First-principles data

Formula & Symmetry & Case & Theory & Result \\
\hline
LaRu$_{2}$Sb$_{2}$ & No. 67 & $\mathrm{Mn_{Ru}}$ (5-fold site), 1 in 12 & r2SCAN & density of electronic states g(E) within roughly 0.4 eV on either side of the Fermi level 0.578 states/eV per atom; near-E$_{F}$ spin polarization -6.26 %; total magnetic moment per cell 3.853 μ_B; largest on-site spin moment 3.754 μ_B \\
KAg$_{2}$SbSe$_{4}$ & No. 121 & $\mathrm{V_{Se}}^{×}$, 32-atom cell & PBEsol & density of electronic states g(E) within roughly 0.4 eV on either side of the Fermi level 0.123 states/eV per atom \\
In$_{2}$Ga$_{2}$BAs$_{5}$ & No. 160 & $\mathrm{Si_{As}}$ (next to 1 Ga and 3 In), 5% Si & r2SCAN & density of electronic states g(E) within roughly 0.4 eV on either side of the Fermi level 0.096 states/eV per atom \\
CoGa$_{4}$Al & No. 140 & $\mathrm{Ga_{Al}}^{×}$, 24-atom cell & PBEsol & density of electronic states g(E) within roughly 0.4 eV on either side of the Fermi level 0.397 states/eV per atom \\